When Pd3NiLa2As4 [P-4m2] is calculated with DFT (r2SCAN), the La 5d partial density of states at the Fermi level per eV per La atom is 0.31, the La 4f partial density of states at the Fermi level per eV per La atom is 0.075, the Ni 3d partial density of states at the Fermi level per eV per Ni atom is 0.66, the Pd 4d partial density of states at the Fermi level per eV per Pd atom is 0.20, the As 4s partial density of states at the Fermi level per eV per As atom is 0.023 and the As 4p partial density of states at the Fermi level per eV per As atom is 0.26.
We ran DFT (r2SCAN) on AlIn4Hf5 [P4/mmm] and found that its L* is 75, its a* coordinate in CIELAB color space is 0.00, its CIELAB yellow-blue coordinate b* is 3 and its CIE 1976 a,b chroma is 3.